DFT results

Calculations on the Ru-S pair (Ru on Cu's site and S on Cu's site) in Cu in Fm-3m (108-site supercell, 3.80 Å apart, on lattice sites 3.57 Å apart, sharing 4 host neighbours) with RPBE on rescaled r2SCAN geometries (remark: the same calculation in r2SCAN missed its lab check on indium's pairs in Cu and Ag) yield a binding energy (positive for attraction) of -0.055 eV.